Simulation summary

With HSE, we obtain for a defect pair of a Sn-on-Ga substitution and an O-on-As substitution in zinc-blende GaAs (charge +1, spin 1/2, about C3v symmetry, nucleus: As with 4 Ga at 2.44 to 2.46 Å, 4.81 Å from the atom with the most spin, mean of 3 alike) (remark: this charge is never the stable one; the isotropic part lacks core polarization; in a test radical the isotropic part was over 25% off the all-electron value) an arsenic-75 hyperfine tensor eigenvalue with the smallest absolute value of -1.59 MHz, an intermediate-magnitude principal value of the ⁷⁵As hyperfine tensor of -3.92 MHz and a largest-magnitude principal value of the ⁷⁵As hyperfine tensor of -4.59 MHz.